At the r2SCAN+rVV10 level, the reaction O-GaMe2* + tBuOH → O-GaMe(OtBu)* + CH4 (co-reactant's ligand exchange; following O-H* + GaMe3 → O-GaMe2* + CH4; the grafted Ga is bonded to one O and one OH of the surface) on α-cristobalite SiO2(101) surface with 4.9 single silanol groups/nm² (simulation box cross-sectional area: 1.63 nm2) shows a vacuum-aligned highest occupied eigenvalue of the initial slab of -6.75 eV, a lowest unoccupied eigenvalue of the slab prior to the step (E_vac = 0) of -1.49 eV and a change in outward dipole moment per cell from the initial surface to the transition state of 0.71 e Å.